Calculated properties

HISS predicts that a Si dangling bond (backed by three N) with Al in place of the Si near the interface of SiO2 on Si3N4 (2.0 Å into the amorphous Si3N4 from interface 1) (remark: one site in one model; a metastable level in HSE06; the glass itself may hold the carrier; a nearby site is lower; a lower state of another sort isn't counted; the same calculation in HSE06 missed its lab check) has a -1/-2 CTL referenced to the VBM of amorphous Si3N4 of 4.98 eV and a -2/-3 CTL referenced to the VBM of amorphous Si3N4 of 4.75 eV.